Calculated properties

transition-state theory on r2SCAN+rVV10 run on one HF molecule on free-standing graphene with a four-atom hole (one C and its three neighbours) (remark: not checked against measurements; assumes that the spin changes freely; rough, by a factor of ten or more; no tunnelling) finished: log10 of the rate of crossing the barrier through the sheet in s⁻¹ (per opening, from the gas at 1 bar, 25 °C) = -26.6, log10 of the prefactor for crossing the barrier through the sheet in s⁻¹ (per opening, from the gas at 1 bar, 25 °C) = 4.4, log10 of the rate of crossing the barrier through the sheet in s⁻¹ (per opening, from the gas at 1 bar, 400 °C) = -9.0, log10 of the prefactor for crossing the barrier through the sheet in s⁻¹ (per opening, from the gas at 1 bar, 400 °C) = 4.7